LDA (VWN) predicts that SiH₃Cl (Cmc2₁, no. 36) has a calculated smallest valence-to-conduction band gap at the same k-point of 5.138 eV.
DFT (PBEsol) gives HfTiPd4 (P42/mmc) an electronic density of states near the Fermi level (within about 0.4 eV) of 0.605 states/eV per atom and a ΔE relative to the Cmmm configuration of -7.688 meV/atom.
DFT (PBEsol) gives orthorhombic BaSiO₃ ((001) biaxial strain, ε = +1.2%) a calculated smallest valence-to-conduction band gap at the same k-point of 4.784 eV.
r2SCAN meta-GGA predicts that PbSn₂HgTe₄ (lead tin mercury telluride) (Imma, no. 74) (46% unlike-species pairs, Imma ordering) has an atomic volume of 32 Å3/atom.
r²SCAN+rVV10 predicts that AlGa3Sn4Se4 (Pm) has an atomic volume of 28 Å3/atom.
mBEEF predicts that Al3B4P5As2 (Imm2) has a calculated smallest valence-to-conduction band gap at the same k-point of 0.222 eV.
r2SCAN meta-GGA predicts that intermetallic YRu₃AlSn (P6̄m2, no. 187) has an electronic density of states near the Fermi level (within about 0.4 eV) of 1.047 states/eV per atom.
r²SCAN+rVV10 gives HfPtS₃Te (P3m1, no. 156) an E_f of -1.1 eV per atom.
r²SCAN-L gives AlB₄Sb₃As₂ (R3m, no. 160) an electronic density of states near the Fermi level (within about 0.2 eV) of 0.167 states/eV per atom.
DFT-LDA predicts that intermetallic Mo₂Cu₃ (P4/nmm, no. 129) (remark: doubtful) has a power reflection coefficient at 589 nm of 56.71 %, a refractive index at 589 nm of 2.929, an extinction coefficient at 589 nm of 3.410 and an extinction coefficient at 193 nm of 2.294.
r2SCAN meta-GGA gives LiAgIn₂Se₄ (lithium silver indium selenide) (Ama2, no. 40) a ΔE relative to the I4̄ configuration of 49.29 meV/atom.
r2SCAN meta-GGA predicts that CuAgGa₂S₃Te (Cm, no. 8) has an E_f of -0.5 eV per atom.
optB88-vdW gives intermetallic TaW₄Mo₄ (I4/mmm, no. 139) an electronic density of states near the Fermi level (within about 0.2 eV) of 0.490 states/eV per atom.
r2SCAN meta-GGA gives B₂Al₃N₄P (I4̄m2, no. 119) (remark: doubtful) a directionally averaged hole effective mass (harmonic mean) of 0.474 m_e.
HSE06 hybrid DFT predicts that Bi₃InS₆ (bismuth indium sulfide) (Cmc2₁, no. 36) has a calculated band-gap energy of 2.2 eV.
r2SCAN meta-GGA predicts that SrZrSe₃ (strontium zirconium selenide) (Pnma, no. 62) (uniaxial strain ε = +1% along [001]) has an atomic volume of 26 Å3/atom.
HSE06 hybrid DFT gives BiAsTe₃ (P2₁/m, no. 11) a calculated smallest valence-to-conduction band gap at the same k-point of 1.175 eV.
WC gives intermetallic FeIrNiAl (Pmmm, no. 47) an electronic density of states near the Fermi level (within about 0.2 eV) of 0.859 states/eV per atom, a mean carrier speed at the Fermi energy of 2.824 10⁵ m/s, a near-EF spin polarization of -52.66 % and a largest on-site spin moment of 2.638 μB.
r2SCAN meta-GGA gives intermetallic W₃Au (Pm3̄n, no. 223) (uniaxial strain ∥ [111]: +1.6%, transverse dimensions constant) a nearest-neighbor distance averaged over all atoms of 2.609 Å, a distance from gold to the closest atom in its first coordination shell of 2.833 Å and a maximum distance from Au to its first-shell neighbors of 2.835 Å.
r2SCAN meta-GGA gives HfTa₂C (hafnium tantalum carbide) (Cmmm, no. 65) (uniaxial strain ε = +2% along [100]) an electronic density of states near the Fermi level (within about 0.2 eV) of 0.482 states/eV per atom, a mean carrier speed at the Fermi energy of 4.662 10⁵ m/s, an E_strained − E_unstrained of 5.905 meV/atom and a uniaxial stress (+ tensile, − compressive) of 5.938 GPa.
PBEsol+DMFT predicts that VSn₃S₇Se (P3m1, no. 156) has a largest lasting magnetic moment of any d shell in the paramagnetic regime of 1.258 μB, a largest instantaneous d-shell magnetic moment of 2.017 μB and a quasi-particle mass in units of the bare band mass of 2.152.
HSE06 hybrid DFT gives intermetallic Fe₅Pt₄Ni (Pmmm, no. 47) a calculated band-gap energy of 0.0 eV.
MACE-MPA-0+D3(BJ) (machine-learned potential) gives Er2CCl2 (P-3m1) an isotropic shear modulus μ (Hill approximation) of 23.85 GPa, a Young's modulus (Voigt–Reuss–Hill average) of 58.49 GPa, an elastic stiffness coefficient c11 of 130.3 GPa, an elastic stiffness coefficient c12 of 25.40 GPa, an elastic stiffness coefficient c13 of 4.67 GPa and an elastic stiffness coefficient c33 of 42.98 GPa.
DFT (PBEsol) gives CoPdNi2Si4 (Pm) (-3% biaxial strain in the (001) plane) an electronic density of states near the Fermi level (within about 0.2 eV) of 0.271 states/eV per atom, an E_strained − E_unstrained of 23.41 meV/atom and an average in-plane normal stress (+ tensile, − compressive) of -10.12 GPa.
DFT (PBEsol) gives SnHgSeTe (I-4m2) a theoretical density of 8.173 g cm⁻³, a nearest-neighbor distance averaged over all atoms of 2.905 Å, a length of lattice vector a of 5.985 Å, a cell parameter along the c axis of 11.93 Å and a mean distance between the mercury site and the 6 closest atoms of 2.990 Å.
MN12-SX gives Pb₂Hf₇O₁₆ (lead hafnium oxide) (R3̄, no. 148) (+5.4% shear, axes [11̄00] and [0001]) a calculated smallest valence-to-conduction band gap at the same k-point of 4.795 eV.
SCAN predicts that intermetallic AuPbBi (Fddd, no. 70) has a calculated band-gap energy of 0.0 eV.
MACE-MPA-0 (machine-learned potential) gives SnSbO₄ (I4̄m2, no. 119) (remark: without LO-TO splitting) an ω_max(Γ) of 538 cm-1.
HSE06 hybrid DFT predicts that WV₂O₆ (tungsten vanadium oxide) (C2, no. 5) (remark: not the ground state) has a net magnetization of 0.4 μB/atom.
r2SCAN meta-GGA gives intermetallic Mg₂In₃ (R3̄m, no. 166) ((112̄0) biaxial strain, ε = -1.5%) a calculated band-gap energy of 0.0 eV.
BEEF-vdW gives SnMoS2Te2 (P-6m2) (remark: without LO-TO splitting) an ω_max(Γ) of 334 cm-1.
HSE06+D3(BJ) predicts that octafluoronaphthalene (C₁₀F₈) (uniaxial strain ε = +2.4% along [010]) has a calculated smallest valence-to-conduction band gap at the same k-point of 4.104 eV, an E_strained − E_unstrained of 0.151 meV/atom and a uniaxial stress (+ tensile, − compressive) of 0.192 GPa.